r2SCAN run on Pd3Sn4 (space group C2/m) finished: elastic stiffness constant C44 = 46.4 GPa, elastic stiffness constant C55 = 32.9 GPa, elastic stiffness constant C66 = 33.9 GPa, elastic stiffness constant C15 = -13.1 GPa, elastic stiffness constant C25 = -0.1 GPa, elastic stiffness constant C35 = -4.5 GPa